## V₅Te₈ (001) (space group C2/m), terminated by a half layer of V over Te
r²SCAN+rVV10 results
outer atoms move out from slab middle (V): -1.88 Å

## Nb₃P (110) (space group I4̄), terminated by Nb over Nb, Nb and P
r²SCAN results
outer atoms move out from slab middle (Nb): -0.21 Å

## Mg₂OSe (001) (space group Pmmn), terminated by MgSe over O
r²SCAN results
outer atoms move out from slab middle (Mg): -0.05 Å
outer atoms move out from slab middle (Se): 0.14 Å

## Ba₂SnS₄ (010) (space group P2₁/c), terminated by S over S
r²SCAN+rVV10 results
outer atoms move out from slab middle (S): -0.17 Å

## Fe3AlGe (space group R-3m), (0001) surface, ending in half a plane of Ge over Fe3Al
r²SCAN results
outer atoms move out from slab middle (Ge): -0.05 Å

## LiCu2Si (space group Fm-3m), (100) surface, ending in half a plane of Cu over LiSi
r²SCAN results
outer atoms move out from slab middle (Cu): -0.22 Å

## Bi-II (110), terminated by Bi over Bi
r²SCAN+rVV10 results
outer atoms move out from slab middle (Bi): -0.01 Å

## o-P₂O₅ (010), terminated by O over P
r²SCAN results
outer atoms move out from slab middle (O): -0.06 Å

## Bi₂B₈O₁₅ (100) (space group P1̄), terminated by BiB₂O₇ over BO
r²SCAN results
outer atoms move out from slab middle (Bi): -0.48 Å

## SrGa2As2 (space group P2/m), (101) surface, ending in Sr over Ga
r²SCAN results
outer atoms move out from slab middle (Sr): -0.16 Å

## alpha-Mg₂V₂O₇ (101̄) (space group P2₁/c), terminated by O over O, O and MgV
r²SCAN results
outer atoms move out from slab middle (O): 0.22 Å

## SmRh₃B (111) (space group Pm3̄m), terminated by a half layer of B over SmRh₃
r²SCAN results
outer atoms move out from slab middle (B): -0.20 Å

## Ba₂ZnSi₂O₇ (001) (space group C2/c), terminated by O over Ba and SiO
r²SCAN results
outer atoms move out from slab middle (O): -0.08 Å

## Ba2Sc2O5 (space group C2/c), (110) surface, ending in half a plane of O over O and Ba
r²SCAN results
outer atoms move out from slab middle (O): -0.42 Å

## LaNi2Al3 (space group Cmcm), (110) surface, ending in Al over La
r²SCAN results
outer atoms move out from slab middle (Al): -0.09 Å

## BaMg2Ag4 (space group I4/mmm), (101) surface, ending in half a plane of Ba over Mg
r²SCAN results
outer atoms move out from slab middle (Ba): -0.07 Å

## SrTiO₃ (001) (space group P2₁/m), terminated by O over Sr
r²SCAN results
outer atoms move out from slab middle (O): -0.10 Å

## ZnFeAlO₄ (110) (space group Imma), terminated by a half layer of Zn over FeAlO₄
r²SCAN+U results
outer atoms move out from slab middle (Zn): -0.71 Å

## CaBe₂As₂ (0001) (space group P3̄m1), terminated by Be over As
r²SCAN results
outer atoms move out from slab middle (Be): -0.29 Å

## HfFe₂Si₂ (100) (space group Pbcm), terminated by Si over Fe
r²SCAN results
outer atoms move out from slab middle (Si): 0.06 Å

## Ba₃Ag (001) (space group Cmcm), terminated by Ba over BaAg
r²SCAN results
outer atoms move out from slab middle (Ba): -0.19 Å

## Cd₃O₂S (010) (space group Cc), terminated by CdO over S
r²SCAN results
outer atoms move out from slab middle (O): -0.14 Å
outer atoms move out from slab middle (Cd): -0.36 Å

## ThPSe (space group P4/nmm), (101) surface, ending in Se over P
r²SCAN results
outer atoms move out from slab middle (Se): -0.03 Å

## Nb₃Al₂C (100) (space group P4₁32), terminated by Nb over Al
r²SCAN results
outer atoms move out from slab middle (Nb): -0.13 Å